Relaxed structures from a DFT study of these cases:
- tetrakis(dimethylamido)hafnium adsorbed on a full inhibitor layer of (dimethylamino)trimethylsilane (bound by SiMe3(NMe2) + H* → SiC3H9* + C2H7N; 3.3 per nm²) on Si0.5Ge0.5(100), with OH on each dimer's Si and H on its Ge, on alternate sides of the row
- the reaction O-[C3H9Si]* + Hf(NMe2)4 → O-Hf(NMe2)3* + [C3H9Si]NMe2 (Hf(NMe2)4 = tetrakis(dimethylamido)hafnium) at a full inhibitor layer of (dimethylamino)trimethylsilane (bound by SiMe3(NMe2) + H* → SiC3H9* + C2H7N; 3.3 per nm²) on Si0.5Ge0.5(100), with OH on each dimer's Si and H on its Ge, on alternate sides of the row
- tetrakis(dimethylamido)hafnium adsorbed on a full inhibitor layer of (dimethylamino)trimethylsilane (bound by SiMe3(NMe2) + H* → SiC3H9* + C2H7N; 3.3 per nm²), less one molecule per cell, on Si0.5Ge0.5(100), with OH on each dimer's Si and H on its Ge, on alternate sides of the row
- the reaction O-H* + Hf(NMe2)4 → O-Hf(NMe2)3* + HNMe2 (Hf(NMe2)4 = tetrakis(dimethylamido)hafnium) at a full inhibitor layer of (dimethylamino)trimethylsilane (bound by SiMe3(NMe2) + H* → SiC3H9* + C2H7N; 3.3 per nm²), less one molecule per cell, on Si0.5Ge0.5(100), with OH on each dimer's Si and H on its Ge, on alternate sides of the row
- the reaction O-[C3H9Si]* + Hf(NMe2)4 → O-Hf(NMe2)3* + [C3H9Si]NMe2 (Hf(NMe2)4 = tetrakis(dimethylamido)hafnium) at a full inhibitor layer of (dimethylamino)trimethylsilane (bound by SiMe3(NMe2) + H* → SiC3H9* + C2H7N; 3.3 per nm²), less one molecule per cell, on Si0.5Ge0.5(100), with OH on each dimer's Si and H on its Ge, on alternate sides of the row

They can include metastable forms and reference structures, such as a clean host or a free molecule. Learned potentials proposed many of the starting structures, and made any amorphous part.

A slab (C17Ge28H72HfN4O4Si31), relaxed in r2SCAN+rVV10 with the first 32 atoms held:
157
Lattice="11.0667 0 0 0 11.0667 0 0 0 32.5" pbc="T T F"
H 3.598 0.842 6.015
H 9.121 0.841 6.005
H 4.704 1.916 6.021
H 10.257 1.954 6.036
H 0.807 3.582 6.037
H 6.372 3.599 6.016
H 1.93 4.685 6.029
H 7.483 4.721 6.046
H 9.133 6.326 6.044
H 3.584 6.371 6
H 4.724 7.489 6.036
H 10.237 7.505 6.044
H 0.831 9.102 6.049
H 6.342 9.119 6.042
H 1.928 10.234 6.016
H 7.467 10.225 6.018
Ge 2.767 0 6.959
Ge 8.3 0 6.959
Si 0 2.767 6.959
Ge 5.533 2.767 6.959
Ge 2.767 5.533 6.959
Si 8.3 5.533 6.959
Si 0 8.3 6.959
Si 5.533 8.3 6.959
Si 1.383 1.383 8.343
Ge 6.917 1.383 8.343
Si 4.15 4.15 8.343
Ge 9.683 4.15 8.343
Si 1.383 6.917 8.343
Si 6.917 6.917 8.343
Ge 4.15 9.683 8.343
Ge 9.683 9.683 8.343
Si 2.718 2.81 9.673
Si 0.051 5.511 9.702
Ge 5.536 5.531 9.722
Ge 2.753 8.276 9.743
Si 8.258 8.303 9.682
Si 5.542 11.055 9.714
Ge 0.006 0.04 9.765
Ge 8.338 2.737 9.787
Ge 4.103 1.389 10.989
Ge 9.666 6.902 10.98
Si 1.362 4.124 11.138
Si 6.943 4.163 11.06
Si 1.399 9.694 11.071
Si 9.731 1.403 11.229
Ge 4.153 6.908 11.219
Ge 6.906 9.671 11.15
Ge 5.52 2.794 12.358
Si 8.297 5.542 12.358
Ge 11.051 8.31 12.377
Si 2.761 11.061 12.377
Si 0.045 2.765 12.601
Ge 2.716 5.482 12.623
Si 5.537 8.308 12.607
Ge 8.351 11.058 12.608
Si 6.979 6.851 13.804
Si 4.103 9.765 13.822
Si 1.45 1.281 13.869
Ge 6.838 1.437 13.881
Ge 9.654 4.255 13.88
Si 9.772 9.615 13.907
Ge 4.215 4.082 13.968
Ge 1.272 6.961 13.955
Si 5.052 0.43 15.096
Ge 7.749 3.338 15.101
Si 6.074 5.101 15.1
Ge 8.763 7.799 15.096
Ge 2.283 8.865 15.087
Si 0.515 10.546 15.109
Ge 3.296 2.145 15.153
Si 10.508 6.064 15.224
H 10.68 2.613 16.115
H 3.041 6.106 16.169
H 8.347 0.37 16.384
H 8.275 8.195 16.502
H 2.667 8.554 16.538
H 2.908 2.471 16.604
H 8.057 3.024 16.573
O 5.506 11.023 16.621
O 5.861 5.54 16.655
O 0.179 10.81 16.694
H 6.443 0.039 16.836
O 10.839 5.66 16.776
C 10.777 2.477 17.197
C 3.095 5.793 17.215
H 2.751 4.756 17.264
C 8.584 0.307 17.452
H 0.737 2.74 17.467
H 5.137 8.414 17.49
Si 10.389 0.735 17.697
H 10.11 3.199 17.665
H 2.382 6.411 17.763
H 3.714 10.325 17.808
H 8.386 10.354 17.795
Si 4.828 5.98 17.868
H 8.019 6.131 17.915
H 2.164 0.075 18.017
H 7.937 0.998 18
H 10.181 8.478 17.985
Si 10.467 6.038 18.349
C 5.232 7.733 18.341
H 0.783 8.109 18.396
C 2.925 10.544 18.533
H 4.58 1.557 18.571
C 10.812 7.849 18.618
H 8.454 4.603 18.672
C 8.668 5.676 18.667
H 6.261 7.799 18.707
H 2.454 9.601 18.823
H 5.185 3.781 18.878
H 3.004 2.164 19.115
H 4.577 8.103 19.137
C 5.113 4.796 19.277
H 1.493 5.062 19.331
C 3.856 1.522 19.398
C 10.845 0.45 19.477
C 0.424 5.027 19.54
H 0.12 3.979 19.564
H 8.377 6.075 19.644
N 3.444 0.166 19.692
H 0.811 0.726 19.704
H 10.616 8.117 19.661
H 6.04 5.011 19.812
H 10.71 10.471 19.762
H 6.324 10.86 19.797
H 4.292 4.814 19.998
H 10.189 1.053 20.113
H 4.331 1.986 20.273
H 0.272 5.435 20.544
H 2.501 7.366 20.513
H 7.162 1.164 20.552
C 6.825 0.125 20.714
H 7.728 10.573 20.84
H 1.785 8.861 21.134
H 4.875 6.813 21.231
C 2.485 8.049 21.379
Hf 3.979 10.596 21.536
N 3.799 8.575 21.683
H 2.069 1.988 21.765
N 5.935 0.016 21.852
C 4.735 7.538 22.046
H 2.054 7.493 22.226
H 5.709 7.972 22.28
C 1.96 1.577 22.772
N 2.794 0.409 22.946
H 0.893 1.344 22.921
H 4.391 6.97 22.924
H 6.885 1.511 23.017
C 6.57 0.457 23.073
H 7.47 10.932 23.297
H 2.221 2.371 23.489
H 5.886 0.361 23.92
C 2.662 10.917 24.275
H 3.274 10.015 24.38
H 1.621 10.636 24.5
H 2.98 0.563 25.051

A slab (C17Ge28H72HfN4O4Si31), relaxed in r2SCAN+rVV10 with the first 32 atoms held:
157
Lattice="11.0667 0 0 0 11.0667 0 0 0 32.5" pbc="T T F"
H 3.598 0.842 6.015
H 9.121 0.841 6.005
H 4.704 1.916 6.021
H 10.257 1.954 6.036
H 0.807 3.582 6.037
H 6.372 3.599 6.016
H 1.93 4.685 6.029
H 7.483 4.721 6.046
H 9.133 6.326 6.044
H 3.584 6.371 6
H 4.724 7.489 6.036
H 10.237 7.505 6.044
H 0.831 9.102 6.049
H 6.342 9.119 6.042
H 1.928 10.234 6.016
H 7.467 10.225 6.018
Ge 2.767 0 6.959
Ge 8.3 0 6.959
Si 0 2.767 6.959
Ge 5.533 2.767 6.959
Ge 2.767 5.533 6.959
Si 8.3 5.533 6.959
Si 0 8.3 6.959
Si 5.533 8.3 6.959
Si 1.383 1.383 8.343
Ge 6.917 1.383 8.343
Si 4.15 4.15 8.343
Ge 9.683 4.15 8.343
Si 1.383 6.917 8.343
Si 6.917 6.917 8.343
Ge 4.15 9.683 8.343
Ge 9.683 9.683 8.343
Si 2.722 2.81 9.674
Si 0.049 5.513 9.705
Ge 5.541 5.526 9.726
Ge 2.755 8.275 9.743
Si 8.259 8.302 9.684
Si 5.543 11.052 9.716
Ge 0.001 0.044 9.763
Ge 8.335 2.74 9.788
Ge 4.112 1.394 10.992
Ge 9.66 6.899 10.988
Si 1.368 4.129 11.138
Si 6.944 4.16 11.075
Si 1.396 9.694 11.061
Si 9.723 1.405 11.229
Ge 4.159 6.907 11.22
Ge 6.906 9.667 11.156
Ge 5.534 2.78 12.381
Si 8.293 5.542 12.381
Ge 11.051 8.314 12.371
Si 2.757 11.065 12.361
Si 0.041 2.774 12.59
Ge 2.729 5.482 12.628
Si 5.542 8.296 12.619
Ge 8.34 11.061 12.613
Si 1.445 1.292 13.844
Si 6.976 6.839 13.849
Si 4.092 9.763 13.806
Ge 6.835 1.415 13.927
Ge 9.662 4.253 13.891
Ge 1.277 6.967 13.946
Si 9.768 9.62 13.898
Ge 4.231 4.084 13.982
Si 5.004 0.427 15.108
Ge 3.275 2.156 15.141
Ge 7.784 3.308 15.129
Ge 8.782 7.804 15.103
Ge 2.261 8.888 15.069
Si 0.503 10.569 15.085
Si 6.098 5.06 15.154
Si 10.528 6.069 15.226
H 2.996 5.983 16.108
H 10.631 2.626 16.206
H 5.209 8.281 16.428
H 8.327 8.223 16.514
H 2.617 8.629 16.541
H 2.876 2.467 16.592
H 8.138 2.995 16.588
O 5.871 5.435 16.736
O 0.205 10.836 16.669
O 5.358 11.056 16.668
O 10.897 5.693 16.778
H 5.56 10.127 16.831
H 8.264 0.412 16.879
C 3.107 5.857 17.189
C 10.836 2.496 17.273
H 0.803 2.804 17.444
H 2.839 4.824 17.427
C 5.256 8.057 17.501
H 5.956 2.004 17.572
Si 4.838 6.253 17.735
H 2.372 6.512 17.658
Si 10.551 0.737 17.799
H 10.183 3.189 17.804
C 8.737 0.312 17.861
H 4.868 3.365 17.869
H 8.096 6.144 17.892
H 6.273 8.253 17.857
H 10.244 8.559 17.913
H 4.56 8.711 18.031
H 8.589 10.348 18.197
C 5.647 2.739 18.325
Si 10.543 6.125 18.342
H 0.839 8.217 18.37
H 8.189 0.965 18.548
H 3.907 0.691 18.558
H 6.499 3.383 18.551
C 10.866 7.946 18.568
C 8.748 5.757 18.679
H 8.548 4.686 18.77
H 3.085 2.167 19.114
H 1.409 0.276 19.245
C 0.337 0.4 19.421
C 3.883 1.446 19.356
H 0.504 4.101 19.398
N 5.166 2.103 19.525
H 1.58 5.494 19.539
C 5.087 5.797 19.521
H 5.956 10.401 19.518
C 0.535 5.18 19.556
H 8.45 6.228 19.621
H 10.641 8.229 19.601
H 4.741 4.788 19.758
H 6.138 5.867 19.812
H 11.037 10.557 19.899
H 0.208 1.227 20.123
H 4.525 6.5 20.143
H 3.58 0.938 20.285
H 7.216 9.409 20.271
H 9.435 2.937 20.499
C 6.251 9.915 20.451
H 0.151 5.373 20.563
H 5.516 9.124 20.676
H 8.86 1.302 20.888
C 8.941 2.323 21.271
Hf 5.894 1.809 21.375
H 3.095 3.247 21.445
H 8.195 4.883 21.535
N 6.35 10.883 21.52
N 7.637 2.843 21.617
H 9.618 2.301 22.141
C 7.73 4.157 22.219
C 3.283 3.144 22.516
H 6.738 4.532 22.482
H 7.757 9.785 22.655
N 4.564 2.518 22.755
C 6.772 10.267 22.758
H 2.453 2.564 22.95
H 3.237 4.152 22.958
H 8.342 4.141 23.135
H 6.066 9.495 23.1
H 6.859 11.011 23.557
C 4.846 2.395 24.169
H 5.836 1.954 24.334
H 4.111 1.761 24.688
H 4.844 3.376 24.67

A slab (C9Ge28H48O4Si31), relaxed in r2SCAN+rVV10 with the first 32 atoms held:
120
Lattice="11.0667 0 0 0 11.0667 0 0 0 27.5" pbc="T T F"
H 3.598 0.842 6.015
H 9.121 0.841 6.005
H 4.704 1.916 6.021
H 10.257 1.954 6.036
H 0.807 3.582 6.037
H 6.372 3.599 6.016
H 1.93 4.685 6.029
H 7.483 4.721 6.046
H 9.133 6.326 6.044
H 3.584 6.371 6
H 4.724 7.489 6.036
H 10.237 7.505 6.044
H 0.831 9.102 6.049
H 6.342 9.119 6.042
H 1.928 10.234 6.016
H 7.467 10.225 6.018
Ge 2.767 0 6.959
Ge 8.3 0 6.959
Si 0 2.767 6.959
Ge 5.533 2.767 6.959
Ge 2.767 5.533 6.959
Si 8.3 5.533 6.959
Si 0 8.3 6.959
Si 5.533 8.3 6.959
Si 1.383 1.383 8.343
Ge 6.917 1.383 8.343
Si 4.15 4.15 8.343
Ge 9.683 4.15 8.343
Si 1.383 6.917 8.343
Si 6.917 6.917 8.343
Ge 4.15 9.683 8.343
Ge 9.683 9.683 8.343
Si 2.72 2.81 9.671
Si 0.048 5.515 9.703
Ge 5.539 5.529 9.726
Ge 2.755 8.277 9.741
Si 8.258 8.302 9.683
Si 5.545 11.05 9.713
Ge 0.003 0.043 9.765
Ge 8.335 2.74 9.786
Ge 4.11 1.389 10.983
Ge 9.66 6.9 10.987
Si 1.365 4.129 11.131
Si 6.942 4.159 11.07
Si 1.402 9.697 11.066
Si 9.721 1.405 11.227
Ge 4.158 6.913 11.218
Ge 6.907 9.666 11.155
Ge 5.53 2.772 12.367
Si 8.289 5.541 12.375
Ge 11.05 8.318 12.369
Si 2.768 11.064 12.367
Si 0.04 2.774 12.584
Ge 2.723 5.485 12.614
Si 5.541 8.302 12.62
Ge 8.34 11.059 12.612
Si 1.448 1.296 13.836
Si 6.974 6.841 13.841
Si 4.105 9.771 13.826
Ge 6.824 1.408 13.917
Ge 9.656 4.249 13.883
Ge 1.273 6.965 13.937
Si 9.773 9.626 13.901
Ge 4.224 4.086 13.953
Si 4.997 0.451 15.134
Ge 3.272 2.174 15.131
Ge 7.77 3.299 15.11
Si 6.092 5.048 15.12
Ge 8.779 7.806 15.094
Ge 2.267 8.879 15.064
Si 0.522 10.569 15.078
Si 10.518 6.068 15.21
H 10.623 2.602 16.12
H 2.996 6.025 16.059
H 8.327 8.221 16.506
H 2.618 8.617 16.537
H 2.891 2.482 16.589
H 8.075 2.984 16.581
H 5.232 8.285 16.566
O 5.329 0.104 16.718
O 5.852 5.381 16.707
O 0.257 10.846 16.667
H 8.312 0.292 16.835
O 10.873 5.689 16.762
H 5.483 10.249 16.953
C 3.089 5.839 17.132
C 10.801 2.51 17.195
H 2.805 4.797 17.306
H 0.75 2.862 17.386
H 2.355 6.476 17.626
C 5.252 7.987 17.622
H 10.109 3.196 17.684
Si 4.818 6.169 17.72
C 8.771 0.265 17.828
Si 10.568 0.757 17.762
H 10.39 8.537 17.837
H 8.061 6.374 18.008
H 6.257 8.168 18.012
H 4.54 8.607 18.171
H 8.663 10.314 18.215
Si 10.511 6.101 18.327
H 8.184 0.93 18.467
H 8.442 4.723 18.472
H 0.891 8.125 18.514
C 8.707 5.769 18.648
C 10.888 7.909 18.579
H 1.405 0.732 19.324
H 1.531 5.149 19.32
C 0.339 0.505 19.404
C 5.057 5.511 19.44
H 0.177 4.042 19.535
H 4.888 4.431 19.461
C 0.462 5.094 19.524
H 10.545 8.227 19.567
H 8.466 6.003 19.689
H 6.065 5.7 19.81
H 0.238 10.544 19.756
H 4.349 5.972 20.134
H 10.98 1.165 20.165
H 0.298 5.49 20.531

A slab (C17Ge28H72HfN4O4Si31), relaxed in r2SCAN+rVV10 with the first 32 atoms held:
157
Lattice="11.0667 0 0 0 11.0667 0 0 0 32.5" pbc="T T F"
H 3.598 0.842 6.015
H 9.121 0.841 6.005
H 4.704 1.916 6.021
H 10.257 1.954 6.036
H 0.807 3.582 6.037
H 6.372 3.599 6.016
H 1.93 4.685 6.029
H 7.483 4.721 6.046
H 9.133 6.326 6.044
H 3.584 6.371 6
H 4.724 7.489 6.036
H 10.237 7.505 6.044
H 0.831 9.102 6.049
H 6.342 9.119 6.042
H 1.928 10.234 6.016
H 7.467 10.225 6.018
Ge 2.767 0 6.959
Ge 8.3 0 6.959
Si 0 2.767 6.959
Ge 5.533 2.767 6.959
Ge 2.767 5.533 6.959
Si 8.3 5.533 6.959
Si 0 8.3 6.959
Si 5.533 8.3 6.959
Si 1.383 1.383 8.343
Ge 6.917 1.383 8.343
Si 4.15 4.15 8.343
Ge 9.683 4.15 8.343
Si 1.383 6.917 8.343
Si 6.917 6.917 8.343
Ge 4.15 9.683 8.343
Ge 9.683 9.683 8.343
Si 2.727 2.803 9.665
Si 0.043 5.518 9.697
Ge 5.534 5.531 9.734
Ge 2.753 8.282 9.743
Si 8.246 8.317 9.677
Si 5.546 11.044 9.712
Ge 0.011 0.037 9.778
Ge 8.34 2.736 9.781
Ge 4.104 1.37 10.979
Ge 9.652 6.921 10.962
Si 1.37 4.128 11.108
Si 6.937 4.14 11.063
Si 1.425 9.701 11.093
Si 9.711 1.394 11.232
Ge 4.161 6.94 11.229
Ge 6.9 9.67 11.172
Si 8.269 5.566 12.327
Ge 5.541 2.722 12.356
Ge 11.039 8.327 12.361
Si 2.805 11.059 12.418
Si 0.055 2.765 12.551
Ge 2.719 5.49 12.585
Ge 8.32 11.064 12.643
Si 5.526 8.337 12.665
Si 1.453 1.301 13.841
Ge 9.665 4.269 13.771
Si 6.959 6.84 13.831
Ge 4.227 4.068 13.877
Ge 1.255 6.954 13.915
Si 9.771 9.626 13.911
Ge 6.78 1.378 13.986
Si 4.15 9.828 13.957
Ge 7.803 3.328 14.985
Ge 2.252 8.864 15.044
Ge 3.276 2.207 15.119
Si 6.076 5.015 15.064
Ge 8.772 7.79 15.07
Si 0.532 10.566 15.087
Si 10.483 6.046 15.155
Si 5.025 0.471 15.434
H 2.868 5.922 15.799
H 8.425 0.233 16.01
H 10.656 2.655 15.954
H 5.07 8.119 16.222
H 8.236 3.087 16.418
H 2.774 2.751 16.462
H 8.331 8.153 16.498
H 2.512 8.577 16.538
O 5.75 5.24 16.662
O 10.761 5.605 16.709
O 0.314 10.858 16.706
C 2.937 5.757 16.876
O 5.323 0.183 17.001
C 10.703 2.508 17.036
C 8.609 0.179 17.087
H 2.64 4.724 17.066
H 2.197 6.407 17.345
C 5.123 7.877 17.289
H 6.184 2.514 17.45
H 0.641 2.794 17.354
H 8.474 10.203 17.388
Si 10.309 0.762 17.527
H 10.008 3.218 17.481
Si 4.638 6.096 17.529
H 7.834 0.763 17.58
H 6.142 8.087 17.617
H 3.163 10.332 17.582
H 1.929 1.162 17.839
H 4.454 8.571 17.798
H 10.218 8.464 17.965
H 8.204 4.874 18.138
H 0.823 7.957 18.116
H 3.573 1.659 18.201
H 7.732 2.884 18.218
H 8.012 6.617 18.157
Si 10.403 6.011 18.271
C 6.655 2.758 18.403
C 2.752 1.012 18.531
C 10.885 7.789 18.506
N 3.187 10.671 18.543
C 8.584 5.792 18.586
H 6.283 3.733 18.731
H 1.294 9.839 18.973
H 1.376 4.877 19.146
Hf 5.36 0.013 19.163
H 4.247 4.47 19.319
C 4.602 5.505 19.301
C 10.543 0.645 19.376
N 6.427 1.733 19.38
C 0.325 4.936 19.436
H 2.679 8.802 19.351
C 2.309 9.83 19.361
H 2.46 1.301 19.535
H 11.001 3.919 19.498
H 10.877 8.075 19.561
H 0.409 1.087 19.72
H 8.375 5.751 19.659
H 9.733 1.222 19.832
H 5.557 5.544 19.825
H 6.625 7.469 19.785
H 8.585 9.058 19.796
H 10.477 10.696 19.768
H 3.879 6.098 19.869
N 6.537 9.576 19.852
H 5.012 8.137 20.03
H 8.236 10.779 20.004
C 6.068 8.28 20.27
C 7.904 9.78 20.273
H 0.282 5.365 20.442
H 2.324 10.201 20.384
H 8.081 2.33 20.548
C 7.002 2.135 20.649
H 4.176 2.472 20.684
N 4.465 0.414 21.017
H 6.552 3.069 21.018
H 6.86 1.366 21.41
C 3.983 1.709 21.441
H 6.179 8.143 21.358
H 8.015 9.664 21.364
H 2.897 1.709 21.654
H 4.569 9.531 21.813
C 4.29 10.542 22.103
H 4.475 2.035 22.372
H 3.244 10.506 22.457
H 4.9 10.817 22.98

A slab (C15Ge28H65HfN3O4Si31), relaxed in r2SCAN+rVV10 with the first 32 atoms held:
147
Lattice="11.0667 0 0 0 11.0667 0 0 0 32.5" pbc="T T F"
H 3.598 0.842 6.015
H 9.121 0.841 6.005
H 4.704 1.916 6.021
H 10.257 1.954 6.036
H 0.807 3.582 6.037
H 6.372 3.599 6.017
H 1.93 4.685 6.029
H 7.483 4.721 6.046
H 9.133 6.326 6.044
H 3.584 6.371 6
H 4.724 7.489 6.036
H 10.237 7.505 6.044
H 0.831 9.102 6.049
H 6.342 9.119 6.042
H 1.928 10.234 6.017
H 7.467 10.225 6.018
Ge 2.767 0 6.959
Ge 8.3 0 6.959
Si 0 2.767 6.959
Ge 5.533 2.767 6.959
Ge 2.767 5.533 6.959
Si 8.3 5.533 6.959
Si 0 8.3 6.959
Si 5.533 8.3 6.959
Si 1.383 1.383 8.343
Ge 6.917 1.383 8.343
Si 4.15 4.15 8.343
Ge 9.683 4.15 8.343
Si 1.383 6.917 8.343
Si 6.917 6.917 8.343
Ge 4.15 9.683 8.343
Ge 9.683 9.683 8.343
Si 2.721 2.806 9.669
Si 0.045 5.514 9.701
Ge 5.536 5.533 9.728
Ge 2.756 8.279 9.743
Si 8.251 8.307 9.68
Si 5.544 11.047 9.713
Ge 0.01 0.04 9.771
Ge 8.336 2.741 9.785
Ge 4.101 1.375 10.981
Ge 9.653 6.905 10.975
Si 1.366 4.126 11.123
Si 6.94 4.158 11.066
Si 1.418 9.701 11.079
Si 9.722 1.403 11.225
Ge 4.16 6.925 11.226
Ge 6.899 9.662 11.161
Ge 5.522 2.761 12.348
Si 8.278 5.555 12.364
Ge 11.048 8.318 12.353
Si 2.787 11.058 12.405
Si 0.049 2.767 12.577
Ge 2.72 5.486 12.601
Si 5.531 8.316 12.649
Ge 8.335 11.061 12.607
Ge 9.669 4.264 13.842
Si 1.448 1.292 13.856
Ge 6.806 1.403 13.906
Ge 4.215 4.071 13.924
Si 6.96 6.84 13.853
Ge 1.268 6.966 13.92
Si 9.772 9.622 13.883
Si 4.128 9.792 13.905
Ge 7.786 3.31 15.036
Ge 3.276 2.174 15.143
Si 6.08 5.016 15.095
Ge 8.777 7.808 15.077
Ge 2.259 8.863 15.071
Si 0.515 10.55 15.081
Si 5.037 0.473 15.246
Si 10.51 6.075 15.188
H 2.896 5.875 15.935
H 8.341 0.343 16.018
H 10.755 2.656 16.034
H 5.098 8.173 16.356
H 8.129 3.034 16.501
H 8.353 8.224 16.496
H 2.546 8.56 16.547
H 2.883 2.535 16.589
O 5.799 5.234 16.701
O 10.843 5.7 16.748
O 0.213 10.818 16.68
O 5.435 0.204 16.8
C 2.997 5.715 17.011
C 8.543 0.293 17.09
C 10.757 2.491 17.116
H 2.714 4.68 17.215
C 5.148 7.878 17.409
H 8.318 10.339 17.411
Si 10.285 0.748 17.545
H 0.698 2.717 17.474
H 10.077 3.225 17.547
H 2.266 6.365 17.494
H 7.856 0.985 17.579
Si 4.712 6.085 17.612
H 6.164 8.079 17.756
H 10.584 8.577 17.887
H 3.156 10.477 17.927
H 2.018 0.744 17.984
H 4.473 8.531 17.964
H 8.266 5.058 18.099
H 8.111 6.804 18.143
H 6.841 3.18 18.244
Si 10.49 6.128 18.307
C 2.671 0.124 18.606
C 8.654 5.962 18.573
C 11.017 7.888 18.616
H 1.034 8.023 18.584
Hf 5.505 0.403 18.808
H 8.329 2.907 19.174
C 7.23 2.965 19.243
H 1.391 4.922 19.245
N 3.649 0.925 19.314
H 2.039 10.605 19.288
C 10.451 0.478 19.383
H 4.741 4.415 19.416
C 4.835 5.504 19.377
H 10.977 4.003 19.53
C 0.332 5.009 19.493
H 7.841 9.831 19.52
H 2.405 2.596 19.642
H 8.417 5.913 19.639
H 10.675 8.194 19.61
H 10.57 10.49 19.633
H 0.215 1.03 19.823
N 6.66 1.757 19.79
H 7.154 8.221 19.789
H 9.528 0.826 19.858
H 6.998 3.832 19.872
H 5.774 5.786 19.857
H 4.014 5.924 19.964
N 5.782 9.832 19.977
C 7.109 9.272 20.113
C 3.054 1.898 20.194
H 0.261 5.433 20.499
H 4.76 8.052 20.485
H 3.828 2.478 20.697
H 3.828 9.551 20.676
C 4.82 9.11 20.778
H 2.431 1.418 20.963
C 7.004 1.621 21.196
H 7.454 9.303 21.159
H 8.094 1.632 21.35
H 6.611 0.69 21.604
H 6.592 2.456 21.782
H 5.091 9.132 21.845

A slab (C9Ge28H48O4Si31), relaxed in r2SCAN+rVV10 with the first 32 atoms held:
120
Lattice="11.0667 0 0 0 11.0667 0 0 0 27.5" pbc="T T F"
H 3.598 0.842 6.015
H 9.121 0.841 6.005
H 4.704 1.916 6.021
H 10.257 1.954 6.036
H 0.807 3.582 6.037
H 6.372 3.599 6.016
H 1.93 4.685 6.029
H 7.483 4.721 6.046
H 9.133 6.326 6.044
H 3.584 6.371 6
H 4.724 7.489 6.036
H 10.237 7.505 6.044
H 0.831 9.102 6.049
H 6.342 9.119 6.042
H 1.928 10.234 6.016
H 7.467 10.225 6.018
Ge 2.767 0 6.959
Ge 8.3 0 6.959
Si 0 2.767 6.959
Ge 5.533 2.767 6.959
Ge 2.767 5.533 6.959
Si 8.3 5.533 6.959
Si 0 8.3 6.959
Si 5.533 8.3 6.959
Si 1.383 1.383 8.343
Ge 6.917 1.383 8.343
Si 4.15 4.15 8.343
Ge 9.683 4.15 8.343
Si 1.383 6.917 8.343
Si 6.917 6.917 8.343
Ge 4.15 9.683 8.343
Ge 9.683 9.683 8.343
Si 2.719 2.811 9.672
Si 0.048 5.514 9.703
Ge 5.537 5.529 9.725
Ge 2.753 8.277 9.742
Si 8.259 8.303 9.683
Si 5.544 11.053 9.713
Ge 0.004 0.042 9.765
Ge 8.336 2.739 9.786
Ge 4.107 1.389 10.984
Ge 9.664 6.904 10.986
Si 1.362 4.127 11.135
Si 6.942 4.159 11.067
Si 1.4 9.696 11.068
Si 9.725 1.406 11.228
Ge 4.154 6.91 11.218
Ge 6.908 9.669 11.152
Ge 5.524 2.779 12.365
Si 8.291 5.544 12.366
Ge 11.054 8.315 12.377
Si 2.765 11.064 12.369
Si 0.041 2.771 12.593
Ge 2.717 5.484 12.619
Si 5.537 8.306 12.61
Ge 8.347 11.06 12.613
Si 1.449 1.288 13.849
Si 6.97 6.848 13.82
Si 4.106 9.77 13.819
Ge 6.833 1.422 13.907
Ge 9.654 4.257 13.882
Si 9.776 9.623 13.907
Ge 4.214 4.079 13.96
Ge 1.276 6.966 13.954
Si 5.025 0.434 15.12
Ge 3.283 2.152 15.143
Ge 7.754 3.33 15.102
Si 6.068 5.081 15.108
Ge 8.761 7.809 15.09
Ge 2.289 8.869 15.083
Si 0.532 10.553 15.093
Si 10.505 6.077 15.218
H 10.642 2.614 16.061
H 3.015 6.014 16.109
H 8.358 0.365 16.523
H 8.283 8.214 16.498
H 2.665 8.595 16.547
H 2.906 2.469 16.601
H 8.065 3.019 16.574
O 5.831 5.464 16.676
O 0.249 10.836 16.683
O 5.378 11.053 16.677
O 10.839 5.701 16.776
H 6.305 11.062 16.94
C 10.793 2.51 17.139
C 3.048 5.77 17.175
H 2.679 4.747 17.286
H 5.131 8.378 17.314
H 0.754 2.813 17.352
C 8.671 0.307 17.573
H 10.123 3.224 17.618
Si 10.482 0.769 17.695
H 2.34 6.438 17.667
Si 4.775 5.976 17.839
H 8.008 6.262 17.925
H 10.269 8.552 17.889
H 8.506 10.352 17.925
H 8.044 0.987 18.157
C 5.169 7.756 18.212
Si 10.459 6.114 18.337
H 0.813 8.155 18.472
H 8.441 4.681 18.559
C 8.658 5.75 18.638
H 6.17 7.852 18.642
C 10.818 7.922 18.593
H 4.458 8.18 18.927
H 4.851 3.847 19.08
C 5.022 4.897 19.335
C 0.058 0.526 19.421
H 0.342 4.045 19.364
H 1.134 0.717 19.452
C 0.415 5.119 19.538
H 1.47 5.395 19.522
H 8.372 6.073 19.645
H 10.527 8.218 19.604
H 6.033 4.989 19.735
H 10.952 10.578 19.782
H 10.643 1.22 20.114
H 4.32 5.163 20.13
H 0.041 5.316 20.548
